{"compound": "CO2", "space_group": "No. 136", "system": "under 1 GPa pressure", "method": "r²SCAN+rVV10", "electron band mass [m₀]": 0.74}